Relaxed structures from a DFT study of these cases:
- a layer of atomic F on the Cu(100) surface; 10.2 F atoms/nm²
- subsurface interstitial F under the Cu(100) surface
- inward diffusion of F at the Cu(100) surface
- outward diffusion of F at the Cu(100) surface
- the transition state for diffusion of F into the Cu(100) surface

They can include metastable forms, forms that only their symmetry keeps from distorting, and reference structures, such as a clean host or a free molecule. Many lattices were held, and may come from another functional. Learned potentials proposed many of the starting structures, and made any amorphous part.

A slab (63 Cu and 6 F atoms), relaxed in rev-vdW-DF2 with the first 18 atoms held:
69
Lattice="7.6515 0 0 0 7.6515 0 0 0 24.3" pbc="T T F"
Cu 1.275 1.275 5.5
Cu 3.826 1.275 5.5
Cu 6.376 1.275 5.5
Cu 1.275 3.826 5.5
Cu 3.826 3.826 5.5
Cu 6.376 3.826 5.5
Cu 1.275 6.376 5.5
Cu 3.826 6.376 5.5
Cu 6.376 6.376 5.5
Cu 0 0 7.303
Cu 2.55 0 7.303
Cu 5.101 0 7.303
Cu 0 2.55 7.303
Cu 2.55 2.55 7.303
Cu 5.101 2.55 7.303
Cu 0 5.101 7.303
Cu 2.55 5.101 7.303
Cu 5.101 5.101 7.303
Cu 1.268 1.277 9.116
Cu 3.83 1.28 9.105
Cu 6.375 1.279 9.109
Cu 1.275 3.821 9.12
Cu 3.834 3.832 9.116
Cu 6.371 3.826 9.118
Cu 1.271 6.371 9.123
Cu 3.83 6.375 9.119
Cu 6.365 6.374 9.116
Cu 2.567 0.027 10.9
Cu 5.092 0.033 10.934
Cu 7.614 0.001 10.914
Cu 2.585 2.533 10.91
Cu 7.63 2.538 10.928
Cu 5.101 2.557 10.947
Cu 2.555 5.088 10.924
Cu 7.627 5.084 10.934
Cu 5.101 5.105 10.951
Cu 1.341 3.645 12.649
Cu 1.313 6.484 12.596
Cu 3.799 6.433 12.73
Cu 1.283 1.228 12.762
Cu 3.842 1.324 12.806
Cu 6.375 1.278 12.79
Cu 3.831 3.85 12.802
Cu 6.322 3.794 12.799
Cu 6.288 6.417 12.763
F 0.537 5.09 13.903
Cu 0.069 2.332 14.598
Cu 2.56 5.1 14.587
Cu 4.91 5.297 14.637
Cu 7.618 7.503 14.639
Cu 2.551 7.616 14.58
Cu 5.094 0.147 14.663
Cu 2.543 2.507 14.662
Cu 5.103 2.732 14.739
Cu 6.979 4.541 15.368
Cu 1.298 0.978 16.445
Cu 1.16 6.073 16.447
Cu 3.916 1.404 16.484
Cu 6.446 1.532 16.463
Cu 3.673 6.465 16.468
Cu 6.295 6.566 16.54
Cu 3.139 3.935 16.59
Cu 0.65 3.288 16.856
Cu 5.653 3.787 17.1
F 2.732 0.244 17.722
F 7.226 0.261 17.802
F 4.984 5.67 17.832
F 1.523 4.703 17.913
F 4.131 2.874 18.02

A slab (63 Cu and 6 F atoms), relaxed in rev-vdW-DF2 with the first 18 atoms held:
69
Lattice="7.6515 0 0 0 7.6515 0 0 0 24.3" pbc="T T F"
Cu 1.275 1.275 5.5
Cu 3.826 1.275 5.5
Cu 6.376 1.275 5.5
Cu 1.275 3.826 5.5
Cu 3.826 3.826 5.5
Cu 6.376 3.826 5.5
Cu 1.275 6.376 5.5
Cu 3.826 6.376 5.5
Cu 6.376 6.376 5.5
Cu 0 0 7.303
Cu 2.55 0 7.303
Cu 5.101 0 7.303
Cu 0 2.55 7.303
Cu 2.55 2.55 7.303
Cu 5.101 2.55 7.303
Cu 0 5.101 7.303
Cu 2.55 5.101 7.303
Cu 5.101 5.101 7.303
Cu 1.271 1.269 9.117
Cu 3.825 1.268 9.117
Cu 6.381 1.277 9.113
Cu 1.268 3.826 9.118
Cu 3.824 3.825 9.122
Cu 6.381 3.819 9.118
Cu 1.279 6.38 9.115
Cu 3.821 6.382 9.116
Cu 6.382 6.383 9.107
Cu 2.531 2.534 10.914
Cu 5.106 2.528 10.92
Cu 7.647 2.535 10.941
Cu 2.531 5.104 10.922
Cu 5.133 5.132 10.891
Cu 7.643 5.128 10.926
Cu 0 7.646 10.948
Cu 5.129 7.65 10.93
Cu 2.54 7.651 10.95
Cu 3.94 3.92 12.592
Cu 3.879 1.163 12.733
Cu 1.12 3.884 12.711
Cu 3.862 6.362 12.729
Cu 1.2 1.192 12.793
Cu 6.365 1.292 12.809
Cu 6.348 3.851 12.754
Cu 1.299 6.359 12.821
Cu 6.425 6.413 12.809
F 2.668 2.778 13.739
Cu 5.07 5.111 14.529
Cu 7.391 2.64 14.635
Cu 2.558 4.974 14.616
Cu 2.698 7.413 14.637
Cu 5.209 -0.001 14.666
Cu 4.934 2.536 14.677
Cu 7.622 5.144 14.688
Cu 0.139 0.061 14.768
Cu 1.951 1.922 15.37
Cu 6.062 3.972 16.433
Cu 3.967 6.157 16.436
Cu 3.856 1.007 16.531
Cu 6.352 1.484 16.507
Cu 3.507 3.651 16.545
Cu 1.409 6.098 16.472
Cu 6.555 6.518 16.536
Cu 0.793 3.587 16.632
Cu 0.985 0.887 17.169
F 4.663 2.39 17.765
F 2.069 4.448 17.845
F 5.341 5.374 17.769
F 2.625 7.354 17.775
F 6.996 0.24 18.092

A slab (63 Cu and 6 F atoms), relaxed in rev-vdW-DF2 with the first 18 atoms held:
69
Lattice="7.6515 0 0 0 7.6515 0 0 0 24.3" pbc="T T F"
Cu 1.275 1.275 5.5
Cu 3.826 1.275 5.5
Cu 6.376 1.275 5.5
Cu 1.275 3.826 5.5
Cu 3.826 3.826 5.5
Cu 6.376 3.826 5.5
Cu 1.275 6.376 5.5
Cu 3.826 6.376 5.5
Cu 6.376 6.376 5.5
Cu 0 0 7.303
Cu 2.55 0 7.303
Cu 5.101 0 7.303
Cu 0 2.55 7.303
Cu 2.55 2.55 7.303
Cu 5.101 2.55 7.303
Cu 0 5.101 7.303
Cu 2.55 5.101 7.303
Cu 5.101 5.101 7.303
Cu 1.275 1.275 9.115
Cu 3.819 1.271 9.112
Cu 6.381 1.276 9.117
Cu 1.27 3.823 9.114
Cu 3.817 3.821 9.103
Cu 6.379 3.821 9.114
Cu 1.276 6.377 9.118
Cu 3.817 6.379 9.111
Cu 6.383 6.38 9.114
Cu 0.021 0.009 10.931
Cu 2.545 0.002 10.945
Cu 5.105 0.001 10.909
Cu 2.536 2.543 10.935
Cu 5.087 2.549 10.905
Cu 0.008 2.552 10.942
Cu 2.543 5.087 10.918
Cu 5.093 5.099 10.884
Cu 7.65 5.103 10.929
Cu 3.829 1.276 12.719
Cu 6.374 1.284 12.697
Cu 3.785 3.796 12.732
Cu 6.318 3.845 12.691
Cu 3.85 6.348 12.69
Cu 1.295 6.356 12.734
Cu 6.374 6.388 12.701
Cu 1.312 1.304 12.819
Cu 1.269 3.816 12.758
Cu 5.01 2.542 14.499
Cu 7.531 2.622 14.473
Cu 2.576 5.017 14.544
Cu 5.052 5.12 14.499
Cu 7.597 5.104 14.508
Cu 0.007 7.636 14.474
Cu 2.696 7.588 14.467
Cu 5.159 0.043 14.556
Cu 1.42 1.389 15.826
Cu 1.317 6.422 16.175
Cu 6.54 1.27 16.33
Cu 6.227 3.818 16.273
Cu 1.033 3.887 16.295
Cu 3.866 6.442 16.311
Cu 6.461 6.37 16.303
Cu 3.993 1.322 16.402
F 2.38 2.582 17.192
F 4.984 2.971 17.603
Cu 3.562 4.357 17.732
F 5.246 5.694 17.743
F 1.769 5.117 17.883
F 3.2 0.085 18.044
Cu 1.357 0.316 18.121
F 7.192 0.638 18.16

A slab (63 Cu and 6 F atoms), relaxed in rev-vdW-DF2 with the first 18 atoms held:
69
Lattice="7.6515 0 0 0 7.6515 0 0 0 24.3" pbc="T T F"
Cu 1.275 1.275 5.5
Cu 3.826 1.275 5.5
Cu 6.376 1.275 5.5
Cu 1.275 3.826 5.5
Cu 3.826 3.826 5.5
Cu 6.376 3.826 5.5
Cu 1.275 6.376 5.5
Cu 3.826 6.376 5.5
Cu 6.376 6.376 5.5
Cu 0 0 7.303
Cu 2.55 0 7.303
Cu 5.101 0 7.303
Cu 0 2.55 7.303
Cu 2.55 2.55 7.303
Cu 5.101 2.55 7.303
Cu 0 5.101 7.303
Cu 2.55 5.101 7.303
Cu 5.101 5.101 7.303
Cu 1.277 1.275 9.112
Cu 3.826 1.274 9.115
Cu 6.376 1.274 9.114
Cu 1.275 3.826 9.109
Cu 3.825 3.826 9.109
Cu 6.376 3.826 9.112
Cu 1.278 6.377 9.111
Cu 3.826 6.379 9.111
Cu 6.375 6.376 9.114
Cu 2.551 2.556 10.918
Cu 5.1 2.555 10.918
Cu 7.651 2.554 10.919
Cu 0 5.099 10.92
Cu 2.55 5.102 10.917
Cu 5.099 5.101 10.919
Cu 0.004 7.647 10.911
Cu 2.55 7.65 10.931
Cu 5.103 7.648 10.931
Cu 1.264 1.282 12.711
Cu 3.831 1.282 12.714
Cu 6.393 1.273 12.711
Cu 1.264 3.832 12.728
Cu 3.82 3.841 12.734
Cu 6.377 3.829 12.727
Cu 1.269 6.365 12.731
Cu 3.827 6.372 12.732
Cu 6.388 6.364 12.725
Cu 2.549 0.035 14.486
Cu 5.124 0.02 14.501
Cu 2.551 2.57 14.488
Cu 5.096 2.551 14.489
Cu 2.532 5.098 14.542
Cu 5.093 5.084 14.535
Cu 0.025 7.619 14.519
Cu 7.642 2.557 14.555
Cu 7.639 5.071 14.6
Cu 3.862 6.425 16.159
Cu 6.424 1.202 16.264
Cu 1.277 1.26 16.281
Cu 3.87 1.378 16.321
Cu 1.22 3.809 16.336
Cu 6.343 6.298 16.341
Cu 6.28 3.753 16.375
Cu 1.306 6.361 16.391
F 2.439 2.499 17.41
F 2.891 7.496 17.532
F 5.328 2.241 17.564
F 7.517 7.489 17.55
Cu 3.648 4.753 17.939
F 5.508 4.948 17.932
F 1.779 4.963 17.981
